We ran DFT (r2SCAN) on Al0.75Sc0.25N (wurtzite), Hf content 6.25% of cation sites, compensating cation vacancies 2.08% of cation sites ((0001) thin film, in-plane biaxial strain +2%, one Al32Sc12Hf3N48 quasirandom supercell, homogeneous ferroelectric switching along the path through the planar h-BN-like configuration) (remark: not checked against measurements) and found that its polarisation switching barrier is 108.8 meV per formula unit, its energy difference between the reversed and initial states at fixed dopant positions is 7.9 meV per formula unit and its spontaneous polarisation along c, taken as half the switched charge is 88.5 μC/cm².
We ran DFT (PBEsol) on polar orthorhombic (Pca21) Hf0.5Zr0.5O2 with Al on 6.25% of the cation sites and H on 3.12% of the anion sites (stress-free, one quasi-random Hf15Zr15Al2O62H2 cell, uniform polarization reversal with the polar and spacer layers swapping roles) (remark: not checked against measurements; the saddle didn't fully converge) and found that its polarisation switching barrier is 49.7 meV per formula unit.
When wz-GaN:Zn,Zr with 8.33% Zn and 8.33% Zr as percentages of all cation sites ((0001) thin film, in-plane biaxial strain -2%, one Ga40Zn4Zr4N48 quasirandom supercell, homogeneous ferroelectric switching along the path through the planar h-BN-like configuration) is calculated with HSE06 on r2SCAN+rVV10 geometries (remark: not checked against measurements), the polarisation switching barrier is 545.7 meV per formula unit.
When Al0.75Sc0.25N (wurtzite), Si content 6.25% of cation sites, compensating cation vacancies 2.08% of cation sites ((0001) film under +1% biaxial strain, one quasirandom Al32Sc12Si3N48 supercell, lowest of the unconstrained polarization-reversal paths found, 48 f.u. reversed) is calculated with HSE06 on r2SCAN+rVV10 geometries (remark: not checked against measurements), the polarisation switching barrier is 61.3 meV per formula unit.
We ran HSE06 on r2SCAN+rVV10 geometries on wz-AlN:Ca,Si with 16.7% Ca and 16.7% Si as percentages of all cation sites ((0001) thin film, in-plane biaxial strain -3%, one Al32Ca8Si8N48 quasirandom supercell, homogeneous ferroelectric switching along the path through the planar h-BN-like configuration) (remark: not checked against measurements) and found that its polarisation switching barrier is 606.5 meV per formula unit.
We ran HSE06 on r2SCAN+rVV10 geometries on wz-AlN:Be,Sn with 16.7% Be and 16.7% Sn as percentages of all cation sites (no applied stress, one quasirandom Al32Be8Sn8N48 supercell, single-domain homogeneous reversal by way of the h-BN-type structure) (remark: not checked against measurements) and found that its polarisation switching barrier is 290.6 meV per formula unit.
We ran r2SCAN+rVV10 on wz-AlN:In,Y with 12.5% In and 12.5% Y as percentages of all cation sites (no applied stress, one quasirandom Al36In6Y6N48 supercell, single-domain homogeneous reversal by way of the h-BN-type structure) (remark: not checked against measurements) and found that its polarisation switching barrier is 254.6 meV per formula unit, its energy difference between the reversed and initial states at fixed dopant positions is 1.1 meV per formula unit and its spontaneous polarisation along c, taken as half the switched charge is 120.9 μC/cm².
When terbium-doped Hf0.5Zr0.5O2 in the polar Pca2_1 phase, Tb on 6.25% of cation sites with compensating V_O on 1.56% of O sites (no applied stress, one quasirandom Hf15Zr15Tb2O63 supercell, single-domain homogeneous reversal, Pbcm-mediated, O crossing from one side of the cation planes to the other) is calculated with DFT (LDA) (remark: not checked against measurements), the polarisation switching barrier is 143.5 meV per formula unit, the energy difference between the reversed and initial states at fixed dopant positions is 3.3 meV per formula unit and the spontaneous polarisation along c, taken as half the switched charge is 66.2 μC/cm².
We ran r2SCAN+rVV10 on polar o-HfO2 co-doped on the cation sublattice with Ba (3.12%) and Ta (6.25%) (stress-free, one Hf29Ta2BaO64 SQS, homogeneous ferroelectric reversal along the tetragonal-mediated path) (remark: not checked against measurements) and found that its polarisation switching barrier is 70.8 meV per formula unit, its energy difference between the reversed and initial states at fixed dopant positions is -7.4 meV per formula unit and its spontaneous polarisation along c, taken as half the switched charge is 54.0 μC/cm².
We ran DFT (r2SCAN) on indium-doped ZrO2 in the polar Pca2_1 phase, In on 6.25% of cation sites with compensating V_O on 1.56% of O sites (ε = -2% (biaxial), (111) film, Zr30In2O63 SQS supercell, uniform P reversal, spacer and polar layers trading places) (remark: not checked against measurements) and found that its polarisation switching barrier is 25.9 meV per formula unit, its energy difference between the reversed and initial states at fixed dopant positions is 14.1 meV per formula unit and its spontaneous polarisation along c, taken as half the switched charge is 50.4 μC/cm².
We ran DFT (LDA) on polar o-ZrO2 co-doped on the cation sublattice with Si (3.12%) and Ce (3.12%) (no applied stress, one quasirandom Zr30SiCeO64 supercell, single-domain homogeneous reversal, Pbcm-mediated, O crossing from one side of the cation planes to the other) (remark: not checked against measurements) and found that its polarisation switching barrier is 136.5 meV per formula unit, its energy difference between the reversed and initial states at fixed dopant positions is 2.3 meV per formula unit and its spontaneous polarisation along c, taken as half the switched charge is 72.6 μC/cm².
We ran DFT (r2SCAN) on aluminum-doped Hf0.75Zr0.25O2 in the polar Pca2_1 phase, Al on 6.25% of cation sites with compensating V_O on 1.56% of O sites (no applied stress, one quasirandom Hf23Zr7Al2O63 supercell, single-domain homogeneous reversal, Pbcm-mediated, O crossing from one side of the cation planes to the other) (remark: not checked against measurements) and found that its polarisation switching barrier is 161.4 meV per formula unit, its energy difference between the reversed and initial states at fixed dopant positions is 10.4 meV per formula unit and its spontaneous polarisation along c, taken as half the switched charge is 74.0 μC/cm².
When wz-ZnO:Na,In with 25% Na and 25% In as percentages of all cation sites (0 GPa, one Zn24Na12In12O48 quasirandom supercell, lowest of the unconstrained ferroelectric switching paths found, 48 formula units) is calculated with r2SCAN+rVV10 (remark: not checked against measurements), the polarisation switching barrier is 2.2 meV per formula unit.
We ran DFT (r2SCAN) on wurtzite ZnO with 8.33% Be on the cation sublattice ((0001) thin film, in-plane biaxial strain -2%, one Zn44Be4O48 quasirandom supercell, homogeneous ferroelectric switching along the path through the planar h-BN-like configuration) (remark: not checked against measurements) and found that its polarisation switching barrier is 316.7 meV per formula unit, its energy difference between the reversed and initial states at fixed dopant positions is 0.0 meV per formula unit and its spontaneous polarisation along c, taken as half the switched charge is 95.9 μC/cm².
We ran r2SCAN+rVV10 on HfO2 in the polar orthorhombic (Pca2₁) phase with anion-site N (3.12%) and compensating vacancies on 1.56% of the O sites ((111) film, biaxial strain of 0%, Hf32O61N2 cell, uniform switching where the spacer layers take over the polar role and vice versa) (remark: not checked against measurements; another path to the same state is lower) and found that its polarisation switching barrier is 110.3 meV per formula unit.
When wurtzite GaN with Ca on 8.33% of the cation sites and Si on 8.33% of the cation sites ((0001) film at +2% biaxial strain, one quasi-random Ga40Ca4Si4N48 cell, lowest unconstrained path found for polarization reversal in 48 formula units) is calculated with DFT (PBEsol) (remark: not checked against measurements), the polarisation switching barrier is 81.6 meV per formula unit.
We ran DFT (PBEsol) on polar orthorhombic (Pca21) ZrO2 ((101)-oriented film under -2% epitaxial (biaxial) strain, coherent switching by the shift-across (SA) path through Pbcm) (remark: not checked against measurements) and found that its polarisation switching barrier is 113.7 meV per formula unit and its spontaneous polarisation along c, taken as half the switched charge is 64.1 μC/cm².
We ran r2SCAN+rVV10 on polar o-HfO2 co-doped on the cation sublattice with Y (6.25%) and Ta (6.25%) ((001) film with ε_xx = ε_yy = -2% in the film plane, one Hf28Y2Ta2O64 SQS supercell, homogeneous reversal via space group Pbcm, O atoms traversing the cation planes) (remark: not checked against measurements) and found that its polarisation switching barrier is 141.4 meV per formula unit, its energy difference between the reversed and initial states at fixed dopant positions is 0.2 meV per formula unit and its spontaneous polarisation along c, taken as half the switched charge is 66.9 μC/cm².
When polar orthorhombic Hf0.5Zr0.5O2 with both Si substitution (6.25% of cation sites) and uncompensated O-site vacancies (1.56% of O sites) (all stresses relaxed to zero, one SQS model Hf15Zr15Si2O63, homogeneous (not domain-wall) switching with polar and spacer layers swapped) is calculated with DFT (LDA) (remark: not checked against measurements), the polarisation switching barrier is 24.6 meV per formula unit, the energy difference between the reversed and initial states at fixed dopant positions is 7.5 meV per formula unit and the spontaneous polarisation along c, taken as half the switched charge is 42.0 μC/cm².
When Si,C-codoped wurtzite Al0.67Sc0.33N with 8.33% of the cation sites occupied by Si and 8.33% of the anion sites by C (no applied stress, one quasirandom Al28Sc16Si4C4N44 supercell, single-domain homogeneous reversal by way of the h-BN-type structure) is calculated with DFT (r2SCAN) (remark: not checked against measurements), the polarisation switching barrier is 156.1 meV per formula unit, the energy difference between the reversed and initial states at fixed dopant positions is 46.8 meV per formula unit and the spontaneous polarisation along c, taken as half the switched charge is 110.7 μC/cm².
We ran DFT (r2SCAN) on Pca2_1 ZrO2:(La,Sc) with 6.25% La and 6.25% Sc on the cation sublattice and 3.12% charge-compensating V_O on the O sublattice (0 GPa, one Zr28La2Sc2O62 quasirandom supercell, lowest of the unconstrained ferroelectric switching paths found, 32 formula units) (remark: not checked against measurements; a more distorted form of the stress-free polar phase is lower; the saddle is unconfirmed) and found that its polarisation switching barrier is 11.0 meV per formula unit.
We ran HSE06 on r2SCAN+rVV10 geometries on polar o-HfO2 co-doped on the cation sublattice with Sr (3.12%) and Ta (6.25%) (0 GPa, one Hf29Ta2SrO64 quasirandom supercell, lowest of the unconstrained ferroelectric switching paths found, 32 formula units) (remark: not checked against measurements) and found that its polarisation switching barrier is 67.7 meV per formula unit.
We ran DFT (LDA) on wz-AlN:Ca,Zr with 8.33% Ca and 8.33% Zr as percentages of all cation sites ((0001) film under +2% biaxial strain, one quasirandom Al40Ca4Zr4N48 supercell, lowest of the unconstrained polarization-reversal paths found, 48 f.u. reversed) (remark: not checked against measurements) and found that its polarisation switching barrier is 60.9 meV per formula unit.
When wz-AlN:Zn,Hf with 8.33% Zn and 8.33% Hf as percentages of all cation sites ((0001) thin film, in-plane biaxial strain -3%, one Al40Zn4Hf4N48 quasirandom supercell, homogeneous ferroelectric switching along the path through the planar h-BN-like configuration) is calculated with HSE06 on r2SCAN+rVV10 geometries (remark: not checked against measurements), the polarisation switching barrier is 587.0 meV per formula unit.